{"compound": "RuCoAl2", "space_group": "R-3m", "system": "iron at the cobalt position, sublattice concentration 1/8", "method": "DFT (LDA)", "density of states N(E) averaged over approximately EF ± 0.4 eV [states/eV per atom]": 0.613, "spin polarization near the Fermi level [%]": -17.30, "total spin magnetic moment of the cell [μ_B]": 2.495, "max. atomic spin moment ms [μ_B]": 1.671}
{"compound": "ordered Sn0.4Si0.6", "space_group": "Cm", "system": "neutral oxygen interstitial, supercell of 30 atoms", "method": "DFT-PBEsol", "density of states N(E) averaged over approximately EF ± 0.4 eV [states/eV per atom]": 0.194}